DFT results

S₂W (P6₃/mmc, hexagonal), 2H phase, sheared along [21̄1̄0] on (0001), remaining stresses zero | r2SCAN+rVV10 | gap between the layers (at 7.9% shear strain) 3.190 Å | gap between the layers (at 8.8% shear strain) 3.202 Å | gap between the layers (at 10.5% shear strain) 3.221 Å